DFT results

ScTi3 (space group Pmmn), (001) surface, 5.2 Å film by DFT (PBEsol) → E_surf 1.70 J m-2
BiAg3Se4 (space group I-42m, #121), magnesium atom occupying a silver lattice site (site 1 of 2), 1 in 12 by r2SCAN meta-GGA → near-Fermi-level density of states (DOS, window half-width ≈ 0.4 eV) 0.528 states/eV per atom
Pd3In2S2 (space group R-3m) by r2SCAN meta-GGA → unit-cell parameter a 5.801 Å, lattice parameter c 13.66 Å
ZnSr2Sb2(100) surface (space group Cmc2_1, #36), 4.6 Å film by PET-MAD-S 1.6 (machine-learned potential) → E_surf 0.67 J m-2